formula; space group; case; method; remark; result
Ba2VS4; I4/mmm; Nb(V), substitution level 1/5; r2SCAN; -; "a-axis lattice constant 4.705 Å; cell parameter along the c axis 15.87 Å; ⟨d⟩ from the doped site to its 6 NNs 2.446 Å; volumetric strain based on volume per atom 1.792 %"
HfZrTi2S8; C2/m; 2D slab, layer count 1; r²SCAN+D3(BJ); -; IP 6.4 eV
YbHBr; P4/nmm; -; HSE06; -; bulk modulus K 13 GPa
SC16 GaAs; Pa-3; Mo(Ga), substitution level 1/16; PBEsol; doubtful; substitution energy E_sub 2.1 eV